Calculated properties

GGA-PBEsol predicts that AlN (wurtzite), Lu content 16.7% of cation sites ((0001) film, +3% biaxial strain, one Al40Lu8N48 SQS, single-domain) (remark: the same calculation in r2SCAN+rVV10 missed its lab check) has a substrate-clamped piezoelectric constant d33,f in the out-of-plane direction of 13.63 pm/V.

GGA-PBEsol predicts that wurtzite GaN with 16.7% Mg and 16.7% Si on the cation sublattice ((0001) film, +2% biaxial strain, one Ga32Mg8Si8N48 SQS, single-domain) (remark: the same calculation in r2SCAN+rVV10 missed its lab check) has a substrate-clamped piezoelectric constant d33,f in the out-of-plane direction of 4.05 pm/V.